With PBEsol, we obtain for nickel at the copper position in krutaite (CuSe2) (1 in 8) a substitution energy of -0.6 eV. Calculations on orthorhombic K2NaAlP2 (Ibam, No. 72) with PBE yield a heat of formation of -0.6 eV atom⁻¹. Calculations on a (100) slab of monoclinic Ga2O3 (11.9 Å film) with HSE06@PBE yield a calculated E_gap of 4.0 eV. As measured, bulk Ga2O3 (β, C2/m) has an optical gap of 4.7 eV (single crystal, (100) face, UV transmission). With PBE, we obtain for a (110) slab of tetragonal MoGeSi (I4mm, No. 107) (4.6 Å film) a DOS near EF (about ±0.2 eV) of 0.741 states/eV per atom. Calculations on a (100) slab of orthorhombic CaAg (Cmcm, No. 63) (6.2 Å film) with PBE+D3(BJ) yield a calculated E_gap of 0.0 eV. With PBEsol, we obtain for silicon at the carbon position in cubic Sn5C3 (P-43m, No. 215) (16.7% Si) a mean distance between the dopant and its 4 nearest neighbours of 2.577 angstrom and a relative variation of the volume per atom of 6.459 %. With PBE, we obtain for oxygen at the nitrogen position (site 1 of 2) in beta-NaFeO2-type MgSiN2 (12.5% O) a total spin magnetic moment of the cell of 1 μ_B and a maximum atom-resolved spin moment of 0.219 μ_B. Calculations on cubic Li6CdBr8 (Fm-3m, No. 225) with r²SCAN+D3(BJ) yield a mean clamped-ion dielectric constant of 3.412. With PBEsol, we obtain for fluorine at the oxygen position in tetragonal RuO2 (P42/mnm, No. 136) (1 in 16) a lattice parameter along the a axis of 4.480 angstrom, a unit cell dimension c of 3.104 angstrom, a mean distance between the dopant and its 3 nearest neighbours of 2.081 angstrom and a relative variation of the volume per atom of 0.950 %. With r2SCAN, we obtain for a (010) slab of orthorhombic Ta2O5 (Cmmm, No. 65) (19.5 Å film) a conduction band minimum below the vacuum level of 4.5 eV. When Ta2O5 (phase not stated) is measured, the electron affinity is 3.3 eV. Calculations on tetragonal Fe3CoNi2 (P4/mmm, No. 123) (under +1% of biaxial strain in the (001) plane) with PBEsol yield a DOS near EF (about ±0.4 eV) of 0.989 states/eV per atom, a near-EF spin polarization of -45.35 % and a maximum atom-resolved spin moment of 2.707 μ_B. With PBE, we obtain for monoclinic Ga3AlN4 (C2/m, No. 12) a compression modulus of 221 GPa.